{"formula": "SnGe2C5", "sg": "R3m", "xc": "GFN1-xTB (tight binding)", "average volume per atom [Å³/atom]": 11.2}
{"formula": "LuTiN2", "sg": "R-3m", "xc": "PBEsol", "bulk modulus B [GPa]": 238}
{"formula": "Ca4PAsI2", "sg": "P2/m", "xc": "r2SCAN", "average volume per atom [Å³/atom]": 30.4}
{"formula": "BeCd3TeS3", "sg": "R3m", "xc": "r2SCAN", "remark": "doubtful", "directionally averaged hole effective mass (harmonic mean) [m_0]": 0.490}
{"formula": "monoclinic Cu2Ag5", "sg": "C2/m, No. 12", "xc": "PET-OMat-S (machine-learned potential)", "lowest Γ-point phonon frequency excluding acoustic modes (imaginary reported as negative) [cm-1]": 65.25}
{"formula": "trigonal BaMgAg2In2", "sg": "P-3m1, No. 164", "xc": "HSE06", "E_f [eV/atom]": -0.31}
{"formula": "tetragonal ZrWAg", "sg": "P4/nmm, No. 129", "xc": "PBEsol", "resistivity ρ at 300 K [micro-ohm cm]": 20.8}
{"formula": "EuMn2Sb2", "sg": "P3m1", "xc": "r2SCAN", "magnetization M [μB/atom]": 1.40}